VASP (PBEsol, Makov-Payne) predicts that 10^17.85 cm⁻³ Si in AlGaN with 30% Al, grown at 900 °C and Δμ(N) = −1 eV has a log10 of the free electron concentration in cm⁻³ of 17.69, a log₁₀(([V_cat]_free + [V_cat]_bound)/cm⁻³) of 2.567 and a supersaturation of the n-type dopant of -0.890 eV.
HSE (32% exact exchange) defect energies with charge neutrality predicts that AlGaN with 38% Al content doped with 10^18 cm⁻³ of silicon and grown at 1300 °C under Δμ(N) = −1 eV has a log10 of the free electron concentration in cm⁻³ of 17.84, a log₁₀(([V_cat]_free + [V_cat]_bound)/cm⁻³) of 10.88 and a supersaturation of the n-type dopant of -0.483 eV.
VASP (PBEsol, Makov-Payne) predicts that AlGaN with 88% Al content doped with 10^19.5 cm⁻³ of silicon and grown at 1300 °C under Δμ(N) = −1 eV has a log10 of the free electron concentration in cm⁻³ of 19.23, a log10 of the fixed negative charge density in cm⁻³ of 18.34 and a supersaturation of the n-type dopant of 0.176 eV.
Our DFT code (r2SCAN, Freysoldt) predicts that AlGaN with 85% Al content doped with 10^18 cm⁻³ of silicon and grown at 1050 °C under Δμ(N) = −1 eV has a log10 of the free electron concentration in cm⁻³ of 17.23 and a supersaturation of the n-type dopant of 0.208 eV.
HSE (32% exact exchange) defect energies with charge neutrality gives AlGaN with 90% Al content doped with 10^18.7 cm⁻³ of silicon and grown at 1120 °C under Δμ(N) = −0.18 eV a log10 of the free electron concentration in cm⁻³ of 15.28 and a supersaturation of the n-type dopant of 0.294 eV.
Our DFT code (r2SCAN, Freysoldt) predicts that AlGaN with 79% Al content doped with 10^19 cm⁻³ of silicon and grown at 810 °C under Δμ(N) = −1.1 eV has a log10 of the free electron concentration in cm⁻³ of 16.48 and a supersaturation of the n-type dopant of 0.467 eV.